Calculated properties

Ni3In2Sn [#191] by DFT (PBEsol) → lowest zone-centre optic mode frequency (negative when imaginary) 85.53 cm⁻¹
Mg2AuAg [#123] by DFT (PBEsol) → lowest zone-centre optic mode frequency (negative when imaginary) 50.83 cm⁻¹, ρ_ab (phonon-limited, 300 K) 4.991 uOhm cm, c-axis electron-phonon resistivity at 300 K 5.066 uOhm cm, electron-phonon mass enhancement parameter λ 0.289, electron mean free path λ (300 K) 19.99 nm